Task: estimate the DFT-PBEsol result for In6AsSb5 (#38).
Answer: density of states within about 0.4 eV of the Fermi level 0.348 states/eV per atom

Task: estimate the DFT-PBEsol result for the (110) surface of B2 ScPt (Pm-3m) (11.5 Å film).
Answer: density of states within about 0.2 eV of the Fermi level 0.587 states/eV per atom